Calculated properties

With HSE06, we obtain for In2RhSc3 (P4/mmm, tetragonal) a min. optical phonon freq. at Γ (imag. as negative) of 68.55 cm⁻¹.

With r2SCAN, we obtain for O8Sc4Ti (C2/m, monoclinic) (ε_biax = -0.75% in the (010) plane) a min. optical phonon freq. at Γ (imag. as negative) of -207.8 cm⁻¹, a mean electronic dielectric constant ε_∞ of 4.474 and a directionally averaged long-wavelength refractive index of 2.115.

With r2SCAN, we obtain for HCl (P63mc) a min. optical phonon freq. at Γ (imag. as negative) of -185.0 cm⁻¹.

With LDA, we obtain for Sb2Sn2TiZr (P4mm, tetragonal) a min. optical phonon freq. at Γ (imag. as negative) of 75.45 cm⁻¹.